Simulation summary

Within PBE0-D3(BJ)//ωB97X-D3(BJ), the product-side complex along the gas-phase abstraction path from ReCl$_5$ + CH$_3$ to ReCl$_4$ + CH$_3$Cl (multiplicity = 4) (remark: not checked against measurements; strong spin-orbit coupling is left out) is found to have a ΔH(298 K) relative to separated reactants of -145.2 kJ/mol.

the reactant complex of the gas-phase protolysis Ga(CH3)3 + PH3 → Ga(CH3)2(PH2) + CH4 (singlet) was studied in PW6B95-D3(BJ)//ωB97X-D3(BJ) (remark: not checked against measurements), where its ΔH(298 K) relative to separated reactants equals -27.9 kJ/mol.

Within r2SCAN-D4//ωB97X-D3(BJ), the reactant complex of the gas-phase abstraction Cu(P(CH3)3)Cp + OH → Cu(P(CH2)(CH3)2)Cp + H2O (doublet state) (remark: not checked against measurements) is found to have a ΔH(298 K) relative to separated reactants of -182.6 kJ/mol.

Within ωB97M-V//ωB97X-D3(BJ), the reactant complex of the gas-phase ligand exchange Ni(EtCp)2 + Al(CH3)3 → Ni(EtCp)(CH3) + Al(EtCp)(CH3)2 (triplet state) (remark: not checked against measurements) is found to have a ΔH(298 K) relative to separated reactants of -46.7 kJ/mol.

Within r2SCAN-D4//ωB97X-D3(BJ), the product complex of the gas-phase ligand exchange Sc(N(CH3)2)3 + Al(CH3)3 → Sc(N(CH3)2)2(CH3) + Al(N(CH3)2)(CH3)2 (singlet) (remark: not checked against measurements) is found to have a ΔH(298 K) relative to separated reactants of -221.0 kJ/mol.

the product complex of the gas-phase reaction Hf(CH3O)(MeCp)2(CH3) + HOSiH2OSiH2OH → Hf(OSiH2OSiH2OH)(CH3O)(MeCp)(CH3) + MeCpH (singlet; path: direct proton transfer from the second OH; second reactant: a molecular model of a pair of neighbouring silanols; surface modeled: silica; MeCpH: 1-methylcyclopentadiene) was studied in PBE0-D3(BJ)//ωB97X-D3(BJ) (remark: not checked against measurements), where its ΔH(298 K) relative to separated reactants equals -74.1 kJ/mol.

the pre-reactive complex for gas-phase ligand exchange between AlH$_2$Cl and BH$_3$ to form AlH$_3$ and BH$_2$Cl (total electron spin 0) was studied in r2SCAN-D4//ωB97X-D3(BJ) (remark: not checked against measurements), where its ΔH(298 K) relative to separated reactants equals -177.3 kJ/mol.

the BCl$_3$···CH$_3$SH precursor complex on the gas-phase protolysis pathway to BCl$_2$SCH$_3$ + HCl (total electron spin 0) was studied in PBE0-D3(BJ)//ωB97X-D3(BJ) (remark: not checked against measurements), where its ΔH(298 K) relative to separated reactants equals -42.8 kJ/mol.

Within ωB97M-V//ωB97X-D3(BJ), the reactant complex of the gas-phase protolysis Pt(MeCp)(CH3)Cl2 + HCl → Pt(MeCp)Cl3 + CH4 (singlet) (remark: not checked against measurements) is found to have a ΔH(298 K) relative to separated reactants of -33.4 kJ/mol.

an intermediate of the gas-phase ligand exchange B(CH2CH3)2(CH3) + Zn(C2H5)2 → B(CH2CH3)3 + Zn(C2H5)(CH3) (singlet, with both the old and the new bonds) was studied in PW6B95-D3(BJ)//ωB97X-D3(BJ) (remark: not checked against measurements), where its ΔH(298 K) relative to separated reactants equals -3.2 kJ/mol.

the entrance-channel complex of gas-phase protonolysis, Nb(N(CH$_3$)$_2$)5 + H$_2$O$_2$ → Nb(N(CH$_3$)$_2$)4(OOH) + HN(CH$_3$)$_2$ (total electron spin 0) was studied in PW6B95-D3(BJ)//ωB97X-D3(BJ) (remark: not checked against measurements), where its ΔH(298 K) relative to separated reactants equals -28.4 kJ/mol.

Within PBE0-D3(BJ)//ωB97X-D3(BJ), the W(CH$_3$)$_6$···HCOOH precursor complex on the gas-phase protolysis pathway to W(HCOO)(CH$_3$)$_5$ + CH$_4$ (total electron spin 0) (remark: not checked against measurements) is found to have a ΔH(298 K) relative to separated reactants of -6.1 kJ/mol.